{"compound": "scission of surface-bound Mo(C2H4)Cl3 into surface-bound MoCl3 and C2H4 on Mo(110)", "method": "optB88-vdW//rev-vdW-DF2", "remark": "this method puts whole depositions too far uphill", "reaction energy (each species adsorbed separately) [eV]": 0.50}
{"compound": "surface reaction Si(CH3)3(OC(CH3)(CHC(CH3)(O)))(ads) → acac(ads) + Si(CH3)3(ads) on Ru(0001)", "system": "acac: acetylacetonate", "method": "r²SCAN+rVV10//rev-vdW-DF2", "remark": "not checked against measurements", "reaction energy (each species adsorbed separately) [eV]": -0.25}